First-principles data

Task: estimate the PBEsol ΔSCF on r²SCAN+rVV10 geometries result for a Cl atom (bonded to Nb; Cl-Nb 2.33 Å; one of 4 alike) of intact adsorbed NbCl5 on H-terminated Si(100)-(2×1) (one H per dimer atom) (surface coverage 0.85 nm⁻²) (remark: its lab check passed, but had no case like this; less sure, as electrons probably drifted into a level that the hole pulls down).
Answer: binding energy Eb of the chlorine 2p3/2 level with respect to the vacuum level of the surface without adsorbates (calibrated to one measured line) 203.66 eV

Q: What does RPBE ΔSCF on r²SCAN+rVV10 geometries give for a Cl atom (in Cl3Ta; bonded to Ta, and to 2 Mo of the surface) of reacted TaCl5 (split into Cl3Ta (on Mo) and 2 × Cl (on Mo)) on uncovered (110) face of molybdenum (surface coverage 0.89 nm⁻²) (remark: its lab check passed, but had no case like this; other products may be lower)?
A: The Cl 2p3/2 core-level binding energy (CLBE, Fermi-level reference, aligned to one measured peak) is 199.51 eV.

Q: What does PBEsol ΔSCF on r²SCAN+rVV10 geometries give for a Cl atom (in ClHHfO; bonded to Hf) of the adsorbed product of the step (O)2HfCl2* + H2O → (O)2HfCl(OH)* + HCl (earlier: HfCl4 binds at O-H and loses Cl as HCl, then the grafted group loses Cl as HCl to another O-H) on OH-terminated m-HfO2(-111) (terminal OH: 2.3 nm⁻², bridging OH: 2.3 nm⁻²) (surface coverage 0.76 nm⁻²) (remark: its lab check passed, but had no case like this; the product may have lower forms)?
A: The binding energy Eb of the chlorine 2p3/2 level with respect to the vacuum level of the surface without adsorbates (calibrated to one measured line) is 204.29 eV.

Q: What does PBEsol ΔSCF on r²SCAN+rVV10 geometries give for a Cl atom (in CH3Cl2HfO; bonded to Hf; Cl-Hf 2.39 Å) of the adsorbed product of the step O-HfCl3* + MeOH → O-HfCl2(OMe)* + HCl (earlier: HfCl4 binds at O-H and loses Cl as HCl) on (101)-oriented α-cristobalite SiO2 with a single-silanol surface concentration of 4.9 × 10¹⁴ cm⁻² (surface coverage 0.61 nm⁻²) (remark: its lab check passed, but had no case like this; the product may have lower forms)?
A: The binding energy Eb of the chlorine 2p3/2 level with respect to the vacuum level of the surface without adsorbates (calibrated to one measured line) is 204.81 eV.

Task: estimate the r²SCAN ΔSCF on r²SCAN+rVV10 geometries result for a Cl atom (bonded to Ta, and to Ru of the surface; one of 2 alike) of intact adsorbed TaCl5 on Ru(0001), with a quarter layer of O in hcp hollows (2×2) (coverage 0.99 per nm²) (remark: its lab check passed, but had no case like this).
Answer: Cl 2p3/2 core-level binding energy (CLBE, Fermi-level reference, aligned to one measured peak) 198.80 eV

Task: estimate the r²SCAN ΔSCF on r²SCAN+rVV10 geometries result for a Cl atom (in CH3AlCl; bonded to Al, and to Ni of the surface) of reacted AlMe2Cl (split into CH3AlCl (on Ni and Si) and CH3 (on Si)) on clean NiSi(010) surface (indexed in Pnma with b as the shortest axis) (surface coverage 0.89 nm⁻²) (remark: its lab check passed, but had no case like this; the thin slab distorts; the surface is metastable, as it has a lower form; other products may be lower).
Answer: Cl 2p3/2 core-level binding energy (CLBE, Fermi-level reference, aligned to one measured peak) 198.84 eV

Task: estimate the r²SCAN ΔSCF on r²SCAN+rVV10 geometries result for a Cl atom (in Cl3Hf; bonded to Hf; accepting an H bond from O; Cl-Hf 2.44 Å) of the adsorbed product of the step O-H* + HfCl4 → O-HfCl3* + HCl on surface-hydroxylated (0001) α-Al2O3 (areal density of bridging OH = 15.3 nm⁻²) (surface coverage 0.73 nm⁻²) (remark: its lab check passed, but had no case like this; the product may have lower forms).
Answer: binding energy Eb of the chlorine 2p3/2 level with respect to the vacuum level of the surface without adsorbates (calibrated to one measured line) 202.45 eV

Q: What does PBEsol ΔSCF on r²SCAN+rVV10 geometries give for a Cl atom (bonded to In, and to Zn of the surface) of intact adsorbed InCl3 on clean amorphous InGaZnO4 (surface coverage 0.86 nm⁻²) (remark: its lab check passed, but had no case like this; one small patch, and a learned potential made the glass)?
A: The binding energy Eb of the chlorine 2p3/2 level with respect to the vacuum level of the surface without adsorbates (calibrated to one measured line) is 204.70 eV.

Task: estimate the PBEsol ΔSCF on r²SCAN+rVV10 geometries result for a Cl atom (in Cl3Hf; bonded to Hf) of the adsorbed product of the step N-H* + HfCl4 → N-HfCl3* + HCl on (0001)-oriented β-Si3N4 with surface concentrations of 6.0 × 10¹⁴ NH2/cm² and 6.0 × 10¹⁴ NH/cm² (surface coverage 0.67 nm⁻²) (remark: its lab check passed, but had no case like this; the product may have lower forms).
Answer: binding energy Eb of the chlorine 2p3/2 level with respect to the vacuum level of the surface without adsorbates (calibrated to one measured line) 202.17 eV

Q: What does r²SCAN ΔSCF on r²SCAN+rVV10 geometries give for a Cl atom (bonded to 3 Cu of the surface) of reacted SiCl4 (split into Cl3Si (on Cu) and Cl (on Cu)) on uncovered (111) face of copper (surface coverage 1.14 nm⁻²) (remark: its lab check passed, but had no case like this; other products may be lower)?
A: The Cl 2p3/2 core-level binding energy (CLBE, Fermi-level reference, aligned to one measured peak) is 198.32 eV.

Q: What does PBEsol ΔSCF on r²SCAN+rVV10 geometries give for a Cl atom (bonded to Al of the surface) of the adsorbed product of the step HfCl4 → HfCl3* + Cl* on uncovered (111) face of aluminum (surface coverage 0.91 nm⁻²) (remark: its lab check passed, but had no case like this; the product may have lower forms)?
A: The Cl 2p3/2 core-level binding energy (CLBE, Fermi-level reference, aligned to one measured peak) is 198.09 eV.

Q: What does RPBE ΔSCF on r²SCAN+rVV10 geometries give for a Cl atom (bonded to Al and 2 Ru of the surface) of reacted SiCl2 (split into ClSi (on Al and Ru) and Cl (on Al and Ru)) on bare (110) face of RuAl (surface coverage 1.00 nm⁻²) (remark: its lab check passed, but had no case like this; other products may be lower)?
A: The Cl 2p3/2 core-level binding energy (CLBE, Fermi-level reference, aligned to one measured peak) is 198.88 eV.